Simulation summary

According to PBEsol, BaPbZrNbO6 in I4/mmm has a density of states N(E) averaged over approximately EF ± 0.4 eV of 0.268 states/eV per atom.
According to LDA, NbWSe3S in Cm (remark: doubtful) has a density of states N(E) averaged over approximately EF ± 0.4 eV of 0.482 states/eV per atom.